Computed values

compound, space group, system, functional, remark, substitutional energy [eV]
FeF3, I41/amd, "Mn_Fe, sublattice concentration 1/8", r2SCAN+rVV10, -, -0.87
PtTeCl2, P21/m, "Sb_Pt, sublattice concentration 1/8", r2SCAN-L, doubtful: it includes the strain energy of another functional's geometry, 0.91
KTlTe2, I4/mcm, "Sb_Te, sublattice concentration 1/16", PBEsol, -, 1.36
LaSc3Al8, P3m1, "Hf_Sc (next to 12 Al, 1 La and 3 Sc), sublattice concentration 1/9", MACE-MPA-0 (machine-learned potential), -, 0.31
WCoPt2, I4/mmm, "Hf substituting for W, 1 in 9", PET-OMat-S (machine-learned potential), -, -2.55
Hf2TiSSe5, P3m1, "Cl_S, sublattice concentration 1/4", PET-OMat-S+D3(BJ) (machine-learned potential), -, -0.24
CuGePSe, R3m, "Bi_Se, sublattice concentration 1/13", vdW-DF3-opt2, doubtful: it includes the strain energy of another functional's geometry, 1.68
SrIr2As2, I4/mmm, "Al_As, sublattice concentration 1/10", BEEF-vdW, -, -0.47
La2PbTiO6, R3, "Cu_Pb, sublattice concentration 1/4", r2SCAN, "doubtful: the run may have ended in a false, metastable or unconverged electronic or spin state", 1.16
Sr2AlNbO6, Fm-3m, "Se_Nb, sublattice concentration 1/4", r2SCAN+D3(BJ)-ATM, doubtful: it includes the strain energy of another functional's geometry, 9.81
L21 NbRu2Al, -, "Ag_Al, sublattice concentration 1/8", TM, doubtful: it includes the strain energy of another functional's geometry, 3.30
LaPd6Bi, P4/mmm, "Si_Bi, sublattice concentration 1/4", PET-OMat-S (machine-learned potential), -, -0.36
Pt5NiAs, Pmmm, "Pb_As, sublattice concentration 1/4", HSE06, doubtful: it includes the strain energy of another functional's geometry, 1.04
TiZnIn2, P4/mmm, "Cd_Zn, sublattice concentration 1/8", optB88-vdW, doubtful: it includes the strain energy of another functional's geometry, 0.24
ZnTa2O6, P42/mnm, "Bi substituting for Ta, 1 in 8", PBEsol, -, 7.52
CaRh2GaSi, P4/nmm, "Tl_Ga, sublattice concentration 1/6", PBEsol, doubtful: it relaxed to a cell whose proportions differ from the given one's by over 8%, 1.43